{"formula": "[Fe(OH)3(H2O)3] (solvent: water)", "case": "high-spin octahedral, S = 5/2", "xc": "ωB97M-V/SMD//B3LYP-D4 with 12 explicit outer waters", "mean sum of IAO partial charges on the outer water molecules [e]": -0.11}
{"formula": "aqueous [ReO3(OH)(H2O)]", "case": "trigonal bipyramidal, singlet", "xc": "ωB97M-V/SMD//B3LYP-D4 with 12 explicit outer waters", "remark": "a species may have a lower form", "mean sum of IAO partial charges on the outer water molecules [e]": 0.18}
{"formula": "aqueous [Hf(OH)6]²⁻", "case": "octahedral, singlet", "xc": "ωB97M-V/SMD//B3LYP-D4 with 12 explicit outer waters", "remark": "a structure keeps a stray imaginary mode", "mean sum of IAO partial charges on the outer water molecules [e]": -0.82}
{"formula": "aqueous [VO(H2O)5]²⁺", "case": "octahedral, doublet", "xc": "ωB97M-V/SMD//B3LYP-D4 with 12 explicit outer waters", "remark": "a structure keeps a stray imaginary mode", "mean sum of IAO partial charges on the outer water molecules [e]": 0.74}
{"formula": "aqueous-phase [Ti(OH)(H2O)5]2+", "case": "octahedral structure, 2S + 1 = 2", "xc": "ωB97M-V/SMD//B3LYP-D4 with 12 explicit outer waters", "mean sum of IAO partial charges on the outer water molecules [e]": 0.69}
{"formula": "[Pt(OH)(H2O)3]+ in water", "case": "square-planar coordination, spin singlet", "xc": "ωB97M-V/SMD//B3LYP-D4 with 12 explicit outer waters", "mean sum of IAO partial charges on the outer water molecules [e]": 0.36}
{"formula": "aqueous C5H9NO2", "case": "singlet, protonated at amine N; ligand, in any protonation state: L-prolinate", "xc": "ωB97M-V/SMD//B3LYP-D4 with 12 explicit outer waters", "mean sum of IAO partial charges on the outer water molecules [e]": -0.17}
{"formula": "C6H10N3O2⁺ in water", "case": "singlet, protonated at amine N and ring N ×2; ligand, in any protonation state: L-histidinate", "xc": "ωB97M-V/SMD//B3LYP-D4 with 12 explicit outer waters", "mean sum of IAO partial charges on the outer water molecules [e]": 0.05}
{"formula": "[Hf(H2O)8]⁴⁺(aq)", "case": "square antiprismatic, singlet", "xc": "ωB97M-V/SMD//B3LYP-D4 with 12 explicit outer waters", "mean sum of IAO partial charges on the outer water molecules [e]": 1.14}
{"formula": "C8H5O4(1−) (solvent: water)", "case": "singlet, protonated at carboxyl O; ligand, in any protonation state: phthalate", "xc": "ωB97M-V/SMD//B3LYP-D4 with 12 explicit outer waters", "mean sum of IAO partial charges on the outer water molecules [e]": -0.23}
{"formula": "[Cr(OH)2(H2O)4]+ in water", "case": "octahedral structure, 2S + 1 = 4", "xc": "ωB97M-V/SMD//B3LYP-D4 with 12 explicit outer waters", "mean sum of IAO partial charges on the outer water molecules [e]": 0.25}
{"formula": "C6H8O7 (solvent: water)", "case": "singlet, protonated at alcohol O and carboxyl O ×3; ligand, in any protonation state: citrate", "xc": "ωB97M-V/SMD//B3LYP-D4 with 12 explicit outer waters", "mean sum of IAO partial charges on the outer water molecules [e]": 0.14}
{"formula": "aqueous [Ni(OH)(H2O)5]²⁺", "case": "octahedral, quartet", "xc": "ωB97M-V/SMD//B3LYP-D4 with 12 explicit outer waters", "remark": "a ligand is largely a radical, so the oxidation state is only formal", "mean sum of IAO partial charges on the outer water molecules [e]": 0.66}
{"formula": "aqueous [Pt(OH)4(H2O)2]", "case": "octahedral, singlet", "xc": "ωB97M-V/SMD//B3LYP-D4 with 12 explicit outer waters", "mean sum of IAO partial charges on the outer water molecules [e]": -0.12}
{"formula": "SeO4²⁻ (aq)", "case": "tetrahedral geometry, singlet state", "xc": "ωB97M-V/SMD//B3LYP-D4 with 12 explicit outer waters", "mean sum of IAO partial charges on the outer water molecules [e]": -0.58}
{"formula": "[Si(OH)4] (solvent: water)", "case": "tetrahedral geometry, singlet state", "xc": "ωB97M-V/SMD//B3LYP-D4 with 12 explicit outer waters", "mean sum of IAO partial charges on the outer water molecules [e]": 0.16}
{"formula": "C6H6N3⁺ in water", "case": "singlet, protonated at ring N ×2; ligand, in any protonation state: benzotriazole", "xc": "ωB97M-V/SMD//B3LYP-D4 with 12 explicit outer waters", "mean sum of IAO partial charges on the outer water molecules [e]": 0.20}
{"formula": "H2PO2(1−) (solvent: water)", "case": "singlet; ligand, in any protonation state: hypophosphite", "xc": "ωB97M-V/SMD//B3LYP-D4 with 12 explicit outer waters", "mean sum of IAO partial charges on the outer water molecules [e]": -0.40}
{"formula": "aqueous CH3S⁻", "case": "singlet; ligand, in any protonation state: methanethiolate", "xc": "ωB97M-V/SMD//B3LYP-D4 with 12 explicit outer waters", "remark": "a structure keeps a stray imaginary mode", "mean sum of IAO partial charges on the outer water molecules [e]": -0.41}
{"formula": "aqueous [Ni(OH)3(H2O)3]", "case": "octahedral, doublet", "xc": "ωB97M-V/SMD//B3LYP-D4 with 12 explicit outer waters", "mean sum of IAO partial charges on the outer water molecules [e]": -0.08}
{"formula": "aqueous-phase [W(OH)2(H2O)4]2+", "case": "spin-1 octahedral complex", "xc": "ωB97M-V/SMD//B3LYP-D4 with 12 explicit outer waters", "mean sum of IAO partial charges on the outer water molecules [e]": 0.76}
{"formula": "aqueous-phase [Pd(OH)3(H2O)]−", "case": "square-planar coordination, spin singlet", "xc": "ωB97M-V/SMD//B3LYP-D4 with 12 explicit outer waters", "mean sum of IAO partial charges on the outer water molecules [e]": -0.43}
{"formula": "[Ce(OH)(H2O)7]³⁺ in aqueous solution", "case": "dodecahedral, S = 0", "xc": "ωB97M-V/SMD//B3LYP-D4 with 12 explicit outer waters", "mean sum of IAO partial charges on the outer water molecules [e]": 0.85}
{"formula": "aqueous [Ni(H2O)6]²⁺", "case": "octahedral, triplet", "xc": "ωB97M-V/SMD//B3LYP-D4 with 12 explicit outer waters", "mean sum of IAO partial charges on the outer water molecules [e]": 0.54}